Simulation summary

DFT-PBE run on cubic PbHfO₃ in Pm3̄m, no. 221, starting symmetry: Pmmm finished: energy relative to the Pm3̄m phase = 0.00 meV atom⁻¹
DFT-PBEsol run on cubic perovskite BaZrO₃, relaxed from orthorhombic Amm2 finished: energy relative to the Pm3̄m phase = 0.00 meV atom⁻¹
DFT-PBEsol run on PbZrO₃ in Amm2, no. 38 finished: energy relative to the Pm3̄m phase = -52.11 meV atom⁻¹